orthorhombic Tb₃Ir₃Ga₈ (Immm, orthorhombic)
functional: r2SCAN meta-GGA
shear modulus: 61.9 GPa
elastic modulus (E): 157 GPa
negative ratio of transverse to axial strain: 0.26
density: 10.7 g cm⁻³
bulk modulus under hydrostatic loading: 110 GPa
universal anisotropic index: 0.18

tetragonal Mn₂Rh₅ZnB₂ (P4/mbm, tetragonal)
functional: r2SCAN meta-GGA
shear modulus: 99.5 GPa
elastic modulus (E): 257 GPa
negative ratio of transverse to axial strain: 0.29
density: 9.50 g cm⁻³
bulk modulus under hydrostatic loading: 206 GPa
universal anisotropic index: 0.07

BeCl2 (I41/acd)
functional: r2SCAN meta-GGA
shear modulus: 8.9 GPa
elastic modulus (E): 20.6 GPa
negative ratio of transverse to axial strain: 0.16
density: 2.00 g cm⁻³
bulk modulus under hydrostatic loading: 9.3 GPa
universal anisotropic index: 0.87
experiment: BeCl2 (orthorhombic, Ibam): density = 1.9 g/cm³ (298 K)

monoclinic Ca₂Ag₃Zn₂ (C2/m, monoclinic)
functional: r2SCAN meta-GGA
shear modulus: 23.0 GPa
elastic modulus (E): 60.8 GPa
negative ratio of transverse to axial strain: 0.32
density: 6.04 g cm⁻³
bulk modulus under hydrostatic loading: 54.3 GPa
universal anisotropic index: 1.1

hexagonal ZrO
functional: r2SCAN meta-GGA
shear modulus: 127 GPa
elastic modulus (E): 317 GPa
negative ratio of transverse to axial strain: 0.25
density: 6.92 g cm⁻³
bulk modulus under hydrostatic loading: 210 GPa
universal anisotropic index: 0.05

trigonal ZnPtAsO₆ (P3̄1c, trigonal)
functional: r2SCAN meta-GGA
shear modulus: 66.1 GPa
elastic modulus (E): 175 GPa
negative ratio of transverse to axial strain: 0.32
density: 7.61 g cm⁻³
bulk modulus under hydrostatic loading: 150 GPa
universal anisotropic index: 1.1

orthorhombic BaAl₂ (Imma, orthorhombic)
functional: r2SCAN meta-GGA
shear modulus: 33.1 GPa
elastic modulus (E): 76.9 GPa
negative ratio of transverse to axial strain: 0.16
density: 3.89 g cm⁻³
bulk modulus under hydrostatic loading: 36.5 GPa
universal anisotropic index: 0.70

Tb2Cu(SO4)2(OH)4 (P21/c)
functional: r2SCAN meta-GGA
shear modulus: 37.9 GPa
elastic modulus (E): 98.3 GPa
negative ratio of transverse to axial strain: 0.30
density: 4.80 g cm⁻³
bulk modulus under hydrostatic loading: 78.9 GPa
universal anisotropic index: 0.52

monoclinic Pd₂Zn₃Al (C2/c, monoclinic)
functional: r2SCAN meta-GGA
shear modulus: 37.8 GPa
elastic modulus (E): 104 GPa
negative ratio of transverse to axial strain: 0.38
density: 8.61 g cm⁻³
bulk modulus under hydrostatic loading: 143 GPa
universal anisotropic index: 9.8

orthorhombic Pd₂NiGa (Fmmm, orthorhombic)
functional: r2SCAN meta-GGA
shear modulus: 56.1 GPa
elastic modulus (E): 152 GPa
negative ratio of transverse to axial strain: 0.36
density: 10.5 g cm⁻³
bulk modulus under hydrostatic loading: 176 GPa
universal anisotropic index: 0.61

triclinic MgVF₆ (P1̄, triclinic)
functional: r2SCAN+U
shear modulus: 33.1 GPa
elastic modulus (E): 66.6 GPa
negative ratio of transverse to axial strain: 0.00
density: 3.15 g cm⁻³
bulk modulus under hydrostatic loading: 17.4 GPa
universal anisotropic index: 3.1

Sr2CuFeO3S (P4/nmm)
functional: r2SCAN meta-GGA
shear modulus: 55.4 GPa
elastic modulus (E): 141 GPa
negative ratio of transverse to axial strain: 0.27
density: 5.26 g cm⁻³
bulk modulus under hydrostatic loading: 100 GPa
universal anisotropic index: 0.16

Ni3OF5 (P1)
functional: r2SCAN+U
shear modulus: 43.1 GPa
elastic modulus (E): 116 GPa
negative ratio of transverse to axial strain: 0.34
density: 4.81 g cm⁻³
bulk modulus under hydrostatic loading: 121 GPa
universal anisotropic index: 3.2

BiMnSe2I (C2/m)
functional: r2SCAN+rVV10
shear modulus: 23.0 GPa
elastic modulus (E): 57.6 GPa
negative ratio of transverse to axial strain: 0.25
density: 6.66 g cm⁻³
bulk modulus under hydrostatic loading: 38.2 GPa
universal anisotropic index: 0.50

La3Ir2Pd2Si4 (Immm)
functional: r2SCAN meta-GGA
shear modulus: 53.9 GPa
elastic modulus (E): 142 GPa
negative ratio of transverse to axial strain: 0.32
density: 8.52 g cm⁻³
bulk modulus under hydrostatic loading: 128 GPa
universal anisotropic index: 0.24

Ca8PN4 (F-43m)
functional: r2SCAN meta-GGA
shear modulus: 11.8 GPa
elastic modulus (E): 32.9 GPa
negative ratio of transverse to axial strain: 0.40
density: 2.31 g cm⁻³
bulk modulus under hydrostatic loading: 52.3 GPa
universal anisotropic index: 3.4

rhombohedral YCuF₆ (R3̄, rhombohedral)
functional: r2SCAN meta-GGA
shear modulus: 25.1 GPa
elastic modulus (E): 53.9 GPa
negative ratio of transverse to axial strain: 0.07
density: 4.02 g cm⁻³
bulk modulus under hydrostatic loading: 16.6 GPa
universal anisotropic index: 5.2

ScZr2Ir2 (Cmcm)
functional: r2SCAN meta-GGA
shear modulus: 65.0 GPa
elastic modulus (E): 171 GPa
negative ratio of transverse to axial strain: 0.32
density: 11.1 g cm⁻³
bulk modulus under hydrostatic loading: 157 GPa
universal anisotropic index: 0.07

monoclinic ZrAuZn₃ (P2₁/m, monoclinic)
functional: r2SCAN meta-GGA
shear modulus: 49.9 GPa
elastic modulus (E): 132 GPa
negative ratio of transverse to axial strain: 0.32
density: 9.93 g cm⁻³
bulk modulus under hydrostatic loading: 122 GPa
universal anisotropic index: 0.97

triclinic PrMnGeO₅ (P1̄, triclinic)
functional: r2SCAN+U
shear modulus: 59.5 GPa
elastic modulus (E): 155 GPa
negative ratio of transverse to axial strain: 0.30
density: 5.76 g cm⁻³
bulk modulus under hydrostatic loading: 129 GPa
universal anisotropic index: 0.46

orthorhombic ZrRhPtCu (Pmmm, orthorhombic)
functional: r2SCAN meta-GGA
shear modulus: 88.3 GPa
elastic modulus (E): 231 GPa
negative ratio of transverse to axial strain: 0.31
density: 12.4 g cm⁻³
bulk modulus under hydrostatic loading: 204 GPa
universal anisotropic index: 0.30

orthorhombic YPt₄ (Imma, orthorhombic)
functional: r2SCAN meta-GGA
shear modulus: 53.4 GPa
elastic modulus (E): 147 GPa
negative ratio of transverse to axial strain: 0.37
density: 16.8 g cm⁻³
bulk modulus under hydrostatic loading: 188 GPa
universal anisotropic index: 0.87

cubic Ni₃AgO (Pm3̄m, cubic)
functional: r2SCAN meta-GGA
shear modulus: 59.1 GPa
elastic modulus (E): 158 GPa
negative ratio of transverse to axial strain: 0.33
density: 8.78 g cm⁻³
bulk modulus under hydrostatic loading: 156 GPa
universal anisotropic index: 0.04

rhombohedral Sc₄Cu₂AgGa (R3̄m, rhombohedral)
functional: r2SCAN meta-GGA
shear modulus: 40.4 GPa
elastic modulus (E): 106 GPa
negative ratio of transverse to axial strain: 0.31
density: 5.53 g cm⁻³
bulk modulus under hydrostatic loading: 92.0 GPa
universal anisotropic index: 1.0